Crystal, Symmetry, Case, Method, Remark, Result
Rh2Ge, "P-62m, no. 189", on the lattice of Pd2Ge, DFT-LDA, -, D(E) averaged from about 0.2 eV below to about 0.2 eV above E_F 1.181 states/eV per atom
MgCdPt2In2, P-4m2, "+2% biaxial strain in the (001) plane, other dimensions held", r²SCAN, -, D(E) averaged from about 0.2 eV below to about 0.2 eV above E_F 0.407 states/eV per atom; mean in-plane stress (negative in compression) 3.737 GPa
In3AlN2As2, "Cm, no. 8", -, DFT-LDA, -, D(E) averaged from about 0.2 eV below to about 0.2 eV above E_F 0.069 states/eV per atom
Y3Au2In, P4/mmm, +2% biaxial strain in the (100) plane, r²SCAN, -, D(E) averaged from about 0.2 eV below to about 0.2 eV above E_F 0.589 states/eV per atom; elastic strain energy 6.269 meV atom⁻¹; mean in-plane stress (negative in compression) 2.123 GPa
WRu, "P4_2/mmc, no. 131", -, r²SCAN, -, D(E) averaged from about 0.2 eV below to about 0.2 eV above E_F 1.150 states/eV per atom
MnCdSe2, "R-3m, no. 166", -, optPBE-vdW, -, D(E) averaged from about 0.2 eV below to about 0.2 eV above E_F 0.454 states/eV per atom; average electron speed at the Fermi level 2.959 10⁵ m/s; degree of spin polarisation around E_F -24.32 %; largest local magnetic moment (spin contribution) 2.959 μ_B
Nb2Ta2CN2, "Imm2, no. 44", -, SG4, -, D(E) averaged from about 0.2 eV below to about 0.2 eV above E_F 0.440 states/eV per atom
SnVTe4, "P-6m2, no. 187", -, HSE, -, D(E) averaged from about 0.2 eV below to about 0.2 eV above E_F 0.396 states/eV per atom; degree of spin polarisation around E_F 13.41 %; largest local magnetic moment (spin contribution) 1.555 μ_B
Co3Sn2Ge2, Immm, -, r2SCAN+rVV10, -, D(E) averaged from about 0.2 eV below to about 0.2 eV above E_F 0.364 states/eV per atom; degree of spin polarisation around E_F 16.76 %; largest local magnetic moment (spin contribution) 1.033 μ_B
NiGe, P213, -, HSE, "doubtful: the average over energy may be far from the value at the Fermi level itself, and can even change the other way", D(E) averaged from about 0.2 eV below to about 0.2 eV above E_F 0.230 states/eV per atom
Hf2SiO, "P6_3/mmc, no. 194", -, SG4, -, D(E) averaged from about 0.2 eV below to about 0.2 eV above E_F 0.272 states/eV per atom
CuGePSe, "R3m, no. 160", -, HSEsol, -, D(E) averaged from about 0.2 eV below to about 0.2 eV above E_F 0.031 states/eV per atom
Hf3TaN4, "P4/mmm, no. 123", -, optB88-vdW, -, D(E) averaged from about 0.2 eV below to about 0.2 eV above E_F 0.312 states/eV per atom
Mg3Y2Hf, "P4/mmm, no. 123", -, optB88-vdW, -, D(E) averaged from about 0.2 eV below to about 0.2 eV above E_F 1.062 states/eV per atom
Sn2GeSi, P3m1, +0.75% biaxial strain in the (11-20) plane, mBEEF, -, D(E) averaged from about 0.2 eV below to about 0.2 eV above E_F 0.202 states/eV per atom; average electron speed at the Fermi level 4.240 10⁵ m/s; elastic strain energy 0.937 meV atom⁻¹; mean in-plane stress (negative in compression) 0.851 GPa
rhombohedral trinickel disulfide, -, -, DFT-LDA, -, D(E) averaged from about 0.2 eV below to about 0.2 eV above E_F 0.361 states/eV per atom
Mg3GaC, "Pm-3m, no. 221", -, GGA-PBEsol, -, D(E) averaged from about 0.2 eV below to about 0.2 eV above E_F 0.340 states/eV per atom; VRH shear modulus G 43.45 GPa; Young's modulus (Voigt–Reuss–Hill average) 107.1 GPa; C11 135.0 GPa; C12 32.70 GPa; C44 38.96 GPa
TaTiNi2Ge4, P4mm, at 10 GPa, HSE, -, D(E) averaged from about 0.2 eV below to about 0.2 eV above E_F 0.229 states/eV per atom; degree of spin polarisation around E_F -14.14 %; largest local magnetic moment (spin contribution) 0.611 μ_B
HfGaZn, Imma, -, HSE, -, D(E) averaged from about 0.2 eV below to about 0.2 eV above E_F 0.422 states/eV per atom
Ca2Cu3Sn, "R-3m, no. 166", on the lattice of Ca2Pt3Sn, MS2, -, D(E) averaged from about 0.2 eV below to about 0.2 eV above E_F 0.422 states/eV per atom
Mo3In, "Cmmm, no. 65", on the lattice of Nb3In, HSE, -, D(E) averaged from about 0.2 eV below to about 0.2 eV above E_F 0.538 states/eV per atom; average electron speed at the Fermi level 5.444 10⁵ m/s
ZrN, P-62m, +1.2% biaxial strain in the (0001) plane, r²SCAN, -, D(E) averaged from about 0.2 eV below to about 0.2 eV above E_F 0.657 states/eV per atom; elastic strain energy 5.402 meV atom⁻¹; mean in-plane stress (negative in compression) 5.398 GPa
RuIrPbO6, "P312, no. 149", at 8 GPa, DFT-LDA, -, D(E) averaged from about 0.2 eV below to about 0.2 eV above E_F 0.717 states/eV per atom; largest local magnetic moment (spin contribution) 0.006 μ_B
NbMo, "Imma, no. 74", -, GGA-PBEsol, -, D(E) averaged from about 0.2 eV below to about 0.2 eV above E_F 0.585 states/eV per atom; average electron speed at the Fermi level 6.765 10⁵ m/s; VRH shear modulus G 87.63 GPa; Young's modulus (Voigt–Reuss–Hill average) 233.5 GPa; total energy with respect to the CsCl structure type 8.54 meV atom⁻¹; polycrystalline Poisson's ratio ν (Hill average) 0.333